DFT results

ordered Cs₀.₅K₀.₅YCdN₂ [I4̄2m] by PBEsol (remark: doubtful: the gap is so narrow that the bands may be inverted) → hole mass (harmonic mean over directions) 1.729 m_e
Ag4 Ge2 Zr3 [P6̄2m], -3% biaxial strain in the (0001) plane, other dimensions held by rVV10 → density of states within about 0.2 eV of the Fermi level 0.416 states/eV per atom
Ni1 Pt2 Ru1 [P4/mmm] by SCAN (remark: doubtful) → mean Fermi velocity 2.982 10⁵ m/s
zinc-blende GaP [F-43m], +2.4% biaxial strain in the (001) plane by GW (G0W0@PBE) → theoretical smallest direct gap 2.024 eV; vs experiment: unstrained GaP (zincblende, F-43m): smallest direct gap 2.89 eV (0 K)
C3 Hf2 Zr1 [P3̄m1] by revPBE → density of states within about 0.2 eV of the Fermi level 0.141 states/eV per atom
NiFe7B4 [Cmm2] by vdW-DF-cx → density of states within about 0.4 eV of the Fermi level 0.810 states/eV per atom, spin polarisation near the Fermi level -10.80 %, largest spin moment on one atom 1.828 μB
Au1 Cu1 Sn1 [I4/mmm] by PET-MAD-S 1.6 (machine-learned potential) → volume 18.2 Å³/atom
Zr3CN [R-3], +1.6% uniaxial strain along [0001] by PBEsol → volume 14.7 Å³/atom